First-principles data

With r²SCAN+rVV10, we obtain for a gain peak (mostly the O-H stretch of weakly hydrogen-bonded OH bonded to Si; the lower in wavenumber of 2 such) in the infrared difference spectrum (after less before, reacting groups only, field normal to the surface, 20 cm-1 line width) of the step O-H* + HfCl4 → O-HfCl3* + HCl on α-cristobalite SiO2(101) with 4.9 single silanols per nm² (1.6 nm² cell) (remark: such values missed their lab check in r2SCAN+rVV10; the product may have lower forms) a harmonic wavenumber of 3634 cm-1.
Calculations on a Ga atom (bonded to 4 O at 1.80 to 1.89 Å) (the higher in coupling of 2 such) in a-InGaZnO₄ obtained at a quenching rate of 270 K ps⁻¹ (pristine structure from quench run 2) with HSE06 on r²SCAN geometries (remark: such values missed their lab check; a learned potential made the glass) yield a quadrupole coupling C_Q of ⁷¹Ga of 19.9 MHz.
Calculations on the V_Si defect in zircon-type ZrSiO₄ (ground-state configuration in each charge state) with DD-r²SCAN (remark: a doubtful state; the supercell may bias an open shell's anisotropy; not checked against measurements) yield a lowest principal value of the elastic dipole (positive if it expands the crystal) (charge -1, Fermi level at the valence band top) of -3.2 eV, a middle principal value of the elastic dipole (positive if it expands the crystal) (charge -1, Fermi level at the valence band top) of 7.1 eV and a highest principal value of the elastic dipole (positive if it expands the crystal) (charge -1, Fermi level at the valence band top) of 13.1 eV.
With r²SCAN with half a core hole, we obtain for an O atom (neighbours Zn at 2.06 Å (which has 4 O), In at 2.14 Å (6 O), In at 2.15 Å (6 O), In at 2.20 Å (5 O)) in amorphous In-Ga-Zn oxide (In:Ga:Zn = 4:2:3) (defect-free, quenched sample 1, 1 eV broadening, energy scale calibrated to ZnO's measured peak) (remark: not checked against measurements; a learned potential made the glass) a peak cross-section of the O K-edge absorption (1st of 5 peaks) of 1.21 Mb, a peak cross-section of the O K-edge absorption (2nd of 5 peaks) of 0.86 Mb, a peak cross-section of the O K-edge absorption (3rd of 5 peaks) of 0.97 Mb, a peak cross-section of the O K-edge absorption (4th of 5 peaks) of 0.64 Mb and a peak cross-section of the O K-edge absorption (5th of 5 peaks) of 0.55 Mb.
Calculations on gaseous RuI with ωB97M-V//PBE0-D3(BJ) (remark: spin-orbit coupling is treated only roughly) yield an energy of the broken-symmetry doublet relative to the quartet of 65.9 kJ/mol.
Calculations on heavily Sb-doped ZnO (P6₃mc) at a doping level of 5.9×10²⁰ cm⁻³ (1.39% of Zn replaced) (neutral dopant in a 3m configuration, repeated periodically, cell clamped at the dopant-free r2SCAN lattice, SO coupling ignored) with TASK on r²SCAN geometries (remark: not checked against measurements; another form is close in energy, and other methods may prefer it) yield a shift on doping of the lowest level into which the conduction band edge splits of -1.519 eV, a spectral weight of the lowest level into which the conduction band edge splits of 17 %, a shift on doping of the second-lowest level into which the conduction band edge splits of 0.200 eV and a spectral weight of the second-lowest level into which the conduction band edge splits of 82 %.
With rev-vdW-DF2, we obtain for CH3 adsorbed on Al/Ni-terminated NiAl(110) precovered with 8.5 CO per nm² (0.94 nm² cell) (remark: this method missed its lab check on clean surfaces) an adsorption energy (negative if bound) of -1.42 eV and a change in adsorption energy from the clean surface (positive if weaker) of 0.27 eV.
Calculations on butanethiol adsorbed on GaN(0001), with OH on three in four of the top Ga atoms and H2O on the rest (1.05 nm² cell) with transition-state theory on HSE06-D3(BJ)//r²SCAN+rVV10 (remark: not checked against measurements; the polar slab has an unscreened field; the slab has a lower form) yield a Arrhenius activation energy of molecular desorption (250 °C) of 0.56 eV, a log10 of the rate constant of molecular desorption in s⁻¹ (150 °C) of 10.6, a log10 of the rate constant of molecular desorption in s⁻¹ (250 °C) of 11.9 and a log10 of the rate constant of molecular desorption in s⁻¹ (350 °C) of 12.8.